{"compound": "amorphous Al2O3 on amorphous InGaZnO4", "system": "O atom (bonded to 3 In at 2.06 to 2.19 Å and 1 Zn at 2.13 Å; 3.3 Å from the defect's centre; 5.1 Å into the amorphous InGaZnO4 from the interface) at an O vacancy with added N (charge -1; 2.5 Å into the amorphous InGaZnO4 from the interface) in a stack", "method": "HSE06 ΔSCF", "remark": "atoms' shifts narrowly missed their lab check; one small model of the interface; includes a wider rearrangement of the stack", "change in the same atom's O 1s binding energy on introducing the defect [eV]": 0.04}
{"compound": "AlI3* → AlI2* + I* on Al/Rh-terminated RhAl(110) with 3.0 preadsorbed PF3 per nm²", "system": "1.01 nm² surface supercell", "method": "harmonic transition-state theory on RPBE//rev-vdW-DF2", "remark": "the layer rearranges into a higher form than its reference, and a lower one may exist; no saddle, as the path falls straight to the products; may be too fast, as any rise to the separated fragments isn't counted", "log10 of the reactive sticking probability at 300 °C, assuming no blocking by the layer": -2.6}
{"compound": "*CHCHCHCH → *CHCHCH + *CH on the Al-terminated (10-11) facet of Ni2Al3", "method": "RPBE//rev-vdW-DF2", "remark": "not checked against measurements", "ΔE of reaction with adsorbates at infinite separation [eV]": -1.26}
{"compound": "In-Ga-Zn oxide (amorphous, 2:3:1 metal atomic ratio)", "system": "In atom (bonded to 6 O; 3.82 Å from the defect) at an O vacancy holding two H (charge +2; as one H on metal and a hydroxyl; the missing O was bonded to 1 In, 2 Ga and 1 Zn; nearest metals Ga at 1.8 Å, Ga at 2.3 Å, In at 2.4 Å, Zn at 2.8 Å and Ga at 3.4 Å)", "method": "LAK on r²SCAN geometries", "remark": "such values missed their lab check, which had only other elements; a learned potential made the glass", "¹¹⁵In C_Q [MHz]": 215}
{"compound": "CNTi2", "space_group": "I4_1/amd, #141", "system": "point defect Cd_C, alloy with ordered site occupancies", "method": "r²SCAN", "remark": "not checked against measurements", "Cd impurity formation energy, referenced to bulk Cd and diamond [eV]": 7.99}
{"compound": "TaC", "space_group": "Fm-3m", "system": "free-standing 1.27 nm diameter [110] nanowire, 36 atoms per repeat, as Ta18C18", "method": "r²SCAN", "remark": "magnetic here, unlike the bulk, perhaps spuriously; functionals differ widely on its moments; its moments gain little, and may vanish with more k-points", "electronic density of states at the Fermi energy, N(E_F) [states/(eV atom)]": 0.281}
{"compound": "a-HfO2 with F coverage of 6.7 nm⁻²", "system": "surface F atom (bonded to Hf; accepting an H bond from F; 1.5 Å below the adsorbate-free surface's top heavy atom) beside intact adsorbed HF, surface coverage 0.84 nm⁻²", "method": "r²SCAN+rVV10", "remark": "one small patch, and a learned potential made the glass; the surface is metastable, as it has a lower form; at best metastable, as a reacted form is lower; a bond of the surface opens", "F–Hf bond length [Å]": 2.04, "H···A hydrogen-bond length (accepted from F) [Å]": 1.29}
{"compound": "Se vacancy decorated with F near the amorphous Al2O3/monolayer WSe2 interface", "system": "1L-WSe2 side of interface 1, defect-interface separation 1.6 Å", "method": "HSE06+D3(BJ)", "remark": "one site in one model", "total spin magnetic moment (q = -3) [μ_B]": 0.00, "shortest bond length of the F atom, to Al, charge state -3 [Å]": 1.644, "IAO-based partial atomic charge on F at total charge -3 [e]": -0.60}
{"compound": "α-Al2O3", "system": "point defect Pt_Al, spin magnetic moments of 1 and 0 μB in charge states -4 and -5, respectively", "method": "HSE", "remark": "it has rearranged away from the named sites; one charge is never the lowest (negative U); the same atoms are lower as another defect; an unsure charge correction; such energies were too low in their lab check", "optical ionization energy (vertical) for electron detrapping from charge -5 [eV]": 3.30, "classical (Franck-Condon) emission energy for radiative hole capture at charge -5 [eV]": 4.81}
{"compound": "the reactant complex of the gas-phase protolysis Ti(OH)3Br + H2O → Ti(OH)4 + HBr", "system": "singlet", "method": "PW6B95-D3(BJ)//ωB97X-D3(BJ)", "remark": "not checked against measurements", "relative enthalpy at 298 K (vs. separated reactants) [kJ/mol]": -35.7}
{"compound": "the gas-phase ion-pair formation e⁻ + TePhCl → TeCl⁻ + Ph⁺ + e⁻", "method": "r²SCAN-D4//ωB97X-D3(BJ)", "remark": "not checked against measurements", "0 K thermochemical threshold energy [eV]": 8.49}
{"compound": "In-Ga-Zn oxide (amorphous, 1:4:1 metal atomic ratio)", "system": "Ga atom (bonded to 4 O; 3.51 Å from the defect) at an O vacancy (charge 0; the missing O was bonded to 3 Ga; nearest metals Ga at 1.5 Å, Ga at 1.7 Å, Ga at 2.5 Å, Ga at 3.3 Å and Ga at 3.5 Å)", "method": "HSE06 on r²SCAN geometries", "remark": "such values missed their lab check; a learned potential made the glass", "gallium-71 quadrupolar coupling C_Q [MHz]": 22.3}
{"compound": "the reaction Hf(N(CH3)2)4(NH3)* → Hf(N(CH3)2)4* + NH3* on Hf/N-terminated HfN(100)", "method": "rev-vdW-DF2", "stretched Hf-N bond length in the TS geometry (bond breaking) [Å]": 3.48, "magnitude of the imaginary frequency at the transition state in the rigid-slab approximation [cm-1]": 76, "q_Bader(ads) at the TS [e]": -0.79, "ZPE correction to E_a,fwd [eV]": -0.07}
{"compound": "Al3Ir", "space_group": "P6_3/mmc, #194", "method": "RPBE on rescaled r²SCAN geometries", "remark": "not checked against measurements", "bulk ballistic G/A along [11-20] (T = 300 K) [×10¹⁵ S/m²]": 0.259}
{"compound": "zinc-blende InP", "space_group": "F-43m", "system": "Si on In's site next to a vacancy of In, charge -2, atom: P with 1 Si at 2.23 Å and 2 In at 2.58 Å, 2.2 Å from the defect", "method": "PBEsol ΔSCF on r²SCAN geometries", "remark": "such values missed their lab check, which had only other elements; one k-point can split like atoms by about 0.3 eV", "binding-energy shift of the P 2p photoemission peak from its position in the defect-free material [eV]": -0.55}
{"compound": "amorphous indium gallium oxide with an atomic In:Ga ratio of 1:1", "system": "O atom (bonded to 3 Ga; 2.87 Å from the defect) at interstitial H (charge -1; as a hydroxyl; nearest metals Ga at 2.5 Å, In at 2.5 Å, In at 2.7 Å, In at 2.7 Å and In at 2.8 Å)", "method": "LAK on r²SCAN geometries", "remark": "such values missed their lab check; a learned potential made the glass; it may ionize in a larger cell; metals trap two of the electrons, and in HSE06 such forms are almost never as stable as charge +1; includes a lasting rearrangement of the glass", "¹⁷O quadrupole coupling C_Q (eQV_zz/h) [MHz]": 4.87}
{"compound": "NH3-assisted hydrolysis of the Al–N bond in the AlN cluster model Al(OH)2(H2O)-NHAl(OH)2(H2O) in aqueous solution", "system": "3 extra explicit H2O, [etchant] = 1 M, hydrolysis pathway", "method": "ωB97M-V/SMD//B3LYP-D4", "remark": "this method missed its lab check; includes the metal's uptake of water; the metal may hold too few waters; forms with a further bridge, which can be much lower, were left out", "G(TS) − ΣG(isolated reactants) for Al–N bond cleavage at 25 °C [kJ/mol]": 22.5, "Gibbs free energy of the product complex relative to the separated reactants at 25 °C [kJ/mol]": -72.0}
{"compound": "alpha-As2Se3", "system": "point defect Ag_As, Wyckoff site 4e with 3 Se neighbors at an average distance of 2.42 Å, chemical potentials set to those of the pure elements", "method": "r²SCAN+rVV10 with HSE06 band edges", "remark": "not checked against measurements", "formation energy for E_F in the middle of the band gap [eV]": 1.26, "lowest-formation-energy charge state at midgap [e]": 0.00}
{"compound": "oxidation of the Si-Si bond in the silicon cluster model SiH(SiH3)2-SiH3 by H2O2 in aqueous solution", "system": "with 4 extra water molecules treated explicitly, 1 mol L⁻¹ etchant, oxidation via a multistep mechanism", "method": "ωB97M-V/SMD//B3LYP-D4", "remark": "this method missed its lab check", "ΔG of the reactant complex vs. separated reactants (25 °C) [kJ/mol]": 30.8, "ΔG(INT) vs. separated reactants (bond intact, 25 °C) [kJ/mol]": 100.6, "free energy of the second transition state (formation of the Si-O bond, cleavage of the Si-Si and O-O bonds and 2 hydrogen transfers) with respect to the isolated reactants at 25 °C [kJ/mol]": 134.9, "Gibbs free energy of the product complex relative to the separated reactants at 25 °C [kJ/mol]": -452.1}
{"compound": "AsB", "space_group": "F-43m, #216", "system": "uniaxial strain ⊥ (110), zero transverse strain", "method": "r²SCAN", "remark": "not checked against measurements", "ideal strength with lateral strains fixed at zero (first peak in true stress) [GPa]": 33.7, "nominal tensile strain at the stress maximum [%]": 24, "ratio of theoretical strength to longitudinal modulus": 0.101}
{"compound": "bilayer of a-HfO2 on top of a-In3GaZn2O8", "system": "O atom (bonded to 2 Hf at 1.97 to 2.03 Å and 1 Zn at 2.16 Å; 5.2 Å from the defect's centre; 1.3 Å into the amorphous HfO2 from the interface) at an O vacancy with added 2 H (charge +2; 0.4 Å into the amorphous In3GaZn2O8 from the interface) in a stack", "method": "PBEsol ΔSCF on HSE06 geometries", "remark": "atoms' shifts narrowly missed their lab check; one small model of the interface", "change in the same atom's O 1s binding energy on introducing the defect [eV]": 0.44, "initial-state O 1s binding energy shift relative to the same atom in the defect-free structure [eV]": 0.44, "contribution of final-state screening to the oxygen 1s XPS shift compared with the same atom without the defect [eV]": 0.00}
{"compound": "thermal ALD of Ni on Ni(111) from Ni(dmap)2, then B2H6", "system": "doses: 10 Pa for 2 s then 100 Pa for 10 s, with 5 s purges, dmap: 1-dimethylamino-2-propoxide", "method": "a mean-field microkinetic model on rev-vdW-DF2 (worse than guessing on published processes)", "remark": "this model missed its lab check; may miss an oxide, with no Hubbard U; the model has no sink for the precursor's carbon, so any that stays limits growth; saturation is unsure, as dense layers rebuild the surface; no growth of Ni, with solid B favoured; that may be false, as this functional puts deposition too far uphill; the precursor alone deposits more if its residues can form a compound", "net per-cycle Ni growth at 300 °C [atoms/nm²]": 0.017, "net per-cycle Ni growth at 400 °C [atoms/nm²]": 0.11}
{"compound": "Au", "space_group": "Fm-3m, #225", "system": "Y_Au at the (111) CTB", "method": "r²SCAN (VASP)", "remark": "this method missed its lab check; no larger than its uncertainty", "Δγ per 1% of sites (dilute random solution estimate) [mJ/m²]": 0.2}
{"compound": "amorphous Ga2O3", "system": "Ga atom (bonded to 4 O; 3.20 Å from the defect) at an O vacancy holding one H (charge -1; as H on metal; the missing O was bonded to 3 Ga; nearest metals Ga at 1.4 Å, Ga at 1.7 Å, Ga at 2.1 Å, Ga at 3.1 Å and Ga at 3.5 Å)", "method": "LAK on r²SCAN geometries", "remark": "such values missed their lab check; a learned potential made the glass; metals trap two of the electrons", "gallium-71 quadrupolar coupling C_Q [MHz]": -19.2}